Ga4Sr3Zn2 in C2/m, no. 12 by r²SCAN => L* value 76, color coordinate a* 3, CIELAB b* 27, CIELAB chroma 27
Ge7Nb10 in P-31m, no. 162 by r²SCAN => Nb 4d contribution to N(E_F) in states per eV per Nb atom 0.84, Ge 4s contribution to N(E_F) in states per eV per Ge atom 0.011, Ge 4p contribution to N(E_F) in states per eV per Ge atom 0.12
BaCa3Mg4 in P4/mmm by r²SCAN => magnitude of C_Q(Mg) 1.17 MHz, highest Mg NQR frequency 0.320 MHz
NpO12Rb2W3 in R-3m, no. 166 by r2SCAN+U => magnitude of the Np spin magnetic moment with spin-orbit coupling 2.41 Bohr magnetons
Ag6AuBi in P4/mmm by r²SCAN => g(E_F) 0.27 per eV per atom
Br6GdIn2Na in C2, no. 5 by r2SCAN+rVV10 shifted to the HSE06 gap => long-wavelength limit of the optical refractive index n_∞ 1.91, high-frequency relative permittivity 3.64, index of refraction n for 589 nm light 1.97, birefringence in the long-wavelength limit 0.044, birefringence at a wavelength of 589 nm 0.055, Abbe's number 20
Ba2F9FrZn2 in R3m, no. 160 by r²SCAN => ΔE(VB1–VB2) 0.00 eV
Sc2Co3Rh in P63/mmc by r²SCAN => Im ε_inter at ħω = 3 eV 17, Im ε_inter at ħω = 5 eV 8.9
C16H28N2NiO8 in P-1, no. 2 by HSE => calculated band-gap energy 4.2 eV
CuK2S4Ta in Fddd, no. 70 by r2SCAN+rVV10 => elastic constant C11 90.9 GPa, elastic constant C12 14.3 GPa, elastic constant C13 14.0 GPa, elastic constant C22 35.4 GPa, elastic constant C23 10.8 GPa, elastic constant C33 38.3 GPa
Ca3Ga7Pd2 in R-3m, no. 166 by r²SCAN => Im ε_inter at ħω = 3 eV 10, Im ε_inter at ħω = 5 eV 6.2
BaOSrTe in Cmcm, no. 63 by r2SCAN+rVV10 => formation energy from the elements -2.5 eV/atom
Li3RaSb2 in C2/m, no. 12 by r2SCAN+rVV10 => mean atoms-in-molecules (AIM) basin volume for Li 4.2 Å³, mean atoms-in-molecules (AIM) basin volume for Ra 34.6 Å³, mean atoms-in-molecules (AIM) basin volume for Sb 56.3 Å³
ClHI2Rb4 in P2/m, no. 10 by r2SCAN+rVV10 => m_e* along b 0.73 m_0, electron effective mass in a direction tilted 11 degrees from the perpendicular to the ab plane 0.88 m_0, electron effective mass along a direction 11° from [100] 1.9 m_0
SrRh3Ga2 in P6/mmm by r²SCAN => ε_1 at 633 nm -5.3, ε″(633 nm) 13
GeS2Sc4Se in P2/m, no. 10 by HSE => calculated band-gap energy 0.0 eV